r2SCAN gives MoMn2Pd9 [P4/mmm, no. 123] a Mo 4d PDOS per atom integrated over occupied states of 5.0, a barycentre of the filled part of the Mo 4d band referenced to the Fermi energy of -3.12 eV, a Mn 3d PDOS per atom integrated over occupied states of 5.4, a barycentre of the filled part of the Mn 3d band referenced to the Fermi energy of -2.95 eV, a Pd 4d PDOS per atom integrated over occupied states of 9.3 and a barycentre of the filled part of the Pd 4d band referenced to the Fermi energy of -2.92 eV.

r2SCAN predicts that Y6Pd5Sn [Cmmm, no. 65] has an Y 4d PDOS per atom integrated over occupied states of 2.0, a barycentre of the filled part of the Y 4d band referenced to the Fermi energy of -2.34 eV, a Pd 4d PDOS per atom integrated over occupied states of 9.3, a barycentre of the filled part of the Pd 4d band referenced to the Fermi energy of -3.26 eV, a Sn 5s PDOS per atom integrated over occupied states of 1.3 and a barycentre of the filled part of the Sn 5s band referenced to the Fermi energy of -7.80 eV.